DFT results

compound & symmetry & functional & result \\
\hline
Ca$_{9}$O$_{2}$F$_{14}$ & P$\bar{3}$ & r²SCAN & mean on site force constant (Ca) 152 N/m; mean on site force constant (O) 198 N/m; mean on site force constant (F) 80 N/m \\
SrPdCd$_{2}$ & Cmcm & r²SCAN & mean on site force constant (Sr) 58 N/m; mean on site force constant (Pd) 71 N/m; mean on site force constant (Cd) 59 N/m \\
CsIOF$_{4}$ & Pnma & r²SCAN & mean on site force constant (Cs) 27 N/m; mean on site force constant (I) 650 N/m; mean on site force constant (O) 278 N/m; mean on site force constant (F) 97 N/m \\
brownmillerite C2A & - & r²SCAN & mean on site force constant (Ca) 158 N/m; mean on site force constant (Al) 374 N/m; mean on site force constant (O) 232 N/m \\
CaPtAs & I4$_{1}$md & r²SCAN & mean on site force constant (Ca) 55 N/m; mean on site force constant (Pt) 127 N/m; mean on site force constant (As) 151 N/m \\
HfSnO3 & R-3 & r2SCAN+rVV10 & mean on site force constant (Hf) 381 N/m; mean on site force constant (Sn) 162 N/m; mean on site force constant (O) 190 N/m \\
MnSc$_{2}$VO$_{6}$ & P1 & r2SCAN+U & mean on site force constant (Mn) 154 N/m; mean on site force constant (Sc) 242 N/m; mean on site force constant (V) 359 N/m; mean on site force constant (O) 190 N/m \\
RbMg(CO$_{3}$)F & P$\bar{6}$2m & r²SCAN & mean on site force constant (Rb) 41 N/m; mean on site force constant (Mg) 181 N/m; mean on site force constant (C) 922 N/m; mean on site force constant (O) 405 N/m; mean on site force constant (F) 100 N/m \\
TlSbP$_{2}$S$_{6}$ & P2$_{1}$ & r2SCAN+rVV10 & mean on site force constant (Tl) 24 N/m; mean on site force constant (Sb) 103 N/m; mean on site force constant (P) 370 N/m; mean on site force constant (S) 144 N/m \\
Co2(OH)3Br & C2/m & r2SCAN+U & mean on site force constant (Co) 162 N/m; mean on site force constant (O) 390 N/m; mean on site force constant (H) 277 N/m; mean on site force constant (Br) 65 N/m \\
Ca$_{2}$GaSbO$_{6}$ & P2$_{1}$/c & r²SCAN & mean on site force constant (Ca) 134 N/m; mean on site force constant (Ga) 242 N/m; mean on site force constant (Sb) 607 N/m; mean on site force constant (O) 204 N/m \\
YAlTe$_{2}$ & Pm & r2SCAN+rVV10 & mean on site force constant (Y) 100 N/m; mean on site force constant (Al) 82 N/m; mean on site force constant (Te) 96 N/m \\
zinc monoxide (ZnO) & R3m & r²SCAN & mean on site force constant (Zn) 177 N/m; mean on site force constant (O) 205 N/m \\
barium ferroniobate (Ba$_{2}$FeNbO$_{6}$) & P6$_{3}$/mmc & r2SCAN+U & mean on site force constant (Ba) 106 N/m; mean on site force constant (Fe) 229 N/m; mean on site force constant (Nb) 428 N/m; mean on site force constant (O) 162 N/m \\
YbCuBi & P63mc & r²SCAN & mean on site force constant (Yb) 72 N/m; mean on site force constant (Cu) 50 N/m; mean on site force constant (Bi) 106 N/m \\
NaMnF3 & Pnma & r2SCAN+U & mean on site force constant (Na) 50 N/m; mean on site force constant (Mn) 176 N/m; mean on site force constant (F) 83 N/m \\
BaPd(PO$_{4}$)$_{2}$ & R$\bar{3}$ & r²SCAN & mean on site force constant (Ba) 71 N/m; mean on site force constant (Pd) 612 N/m; mean on site force constant (P) 926 N/m; mean on site force constant (O) 335 N/m \\
SrAgO$_{2}$ & C2/m & r²SCAN & mean on site force constant (Ag) 219 N/m; mean on site force constant (Sr) 112 N/m; mean on site force constant (O) 131 N/m \\
ScRuSbO$_{6}$ & P4$_{2}$nm & r²SCAN & mean on site force constant (Sc) 245 N/m; mean on site force constant (Ru) 503 N/m; mean on site force constant (Sb) 504 N/m; mean on site force constant (O) 232 N/m \\
LaCrS$_{3}$ & Pnma & r²SCAN & mean on site force constant (La) 115 N/m; mean on site force constant (Cr) 167 N/m; mean on site force constant (S) 121 N/m \\
BaMnSnF$_{6}$ & P3 & r2SCAN+U & mean on site force constant (Ba) 100 N/m; mean on site force constant (Mn) 157 N/m; mean on site force constant (Sn) 135 N/m; mean on site force constant (F) 71 N/m \\
CdCrO4 & Cmcm & r²SCAN & mean on site force constant (Cd) 133 N/m; mean on site force constant (Cr) 981 N/m; mean on site force constant (O) 263 N/m \\
KTb$_{2}$CuS$_{4}$ & Cmcm & r²SCAN & mean on site force constant (K) 36 N/m; mean on site force constant (Tb) 133 N/m; mean on site force constant (Cu) 63 N/m; mean on site force constant (S) 113 N/m \\
BaFe(BO$_{3}$)$_{2}$ & P$\bar{1}$ & r2SCAN+U & mean on site force constant (Ba) 85 N/m; mean on site force constant (Fe) 313 N/m; mean on site force constant (B) 555 N/m; mean on site force constant (O) 292 N/m \\